r2SCAN gives B2V3 [P4/mbm] an electrical resistivity at 300 K of 10 μΩ·cm. Experiment gives it a resistivity of 19 μΩ cm. PBEsol gives HfIr7 [Fm-3m] an electrical resistivity at 300 K of 9 μΩ·cm. r2SCAN gives NbPd5Zn [P4/mmm] an electrical resistivity at 300 K of 8 μΩ·cm. r2SCAN predicts that Lu [P63/mmc] ((11-20) plane strained biaxially by +3%) has an electrical resistivity at 300 K of 62 μΩ·cm. When unstrained Lu (hexagonal, P63/mmc) is measured, the resistivity is 58.2 μΩ cm (290 to 300 K). r2SCAN gives V3Ru [Pm-3n] (on the lattice of V3Co) an electrical resistivity at 300 K of 24 μΩ·cm. PBEsol gives C3HfTa2 [Immm] an electrical resistivity at 300 K of 15 μΩ·cm. r2SCAN predicts that fcc Cu (strained +5.4% in shear between [001] and [110]) has an electrical resistivity at 300 K of 2 μΩ·cm. When unstrained Cu (Fm-3m) is measured, the resistivity is 1.72 μΩ cm (OFHC copper). PBEsol gives Al2ScSn [P4/mmm] an electrical resistivity at 300 K of 12 μΩ·cm. PBEsol gives MoNW [P2/m] an electrical resistivity at 300 K of 34 μΩ·cm. r2SCAN predicts that Y3ScIr4 [P4/mmm] (remark: doubtful) has an electrical resistivity at 300 K of 3 μΩ·cm. PBEsol gives SrIn2 [P4/nmm] an electrical resistivity at 300 K of 32 μΩ·cm. PBEsol predicts that GaLaYZn [F-43m] (cell parameters taken from LaYGaAl) has an electrical resistivity at 300 K of 69 μΩ·cm. PBEsol predicts that fluorite-type PtSn2 [Fm-3m] has an electrical resistivity at 300 K of 12 μΩ·cm. r2SCAN gives Cu2IrMg [P4/mmm] an electrical resistivity at 300 K of 9 μΩ·cm. PBEsol gives TiTaPtAl5 [P4/mmm] an electrical resistivity at 300 K of 88 μΩ·cm. r2SCAN gives Cu4PdSr [P-6m2] an electrical resistivity at 300 K of 8 μΩ·cm.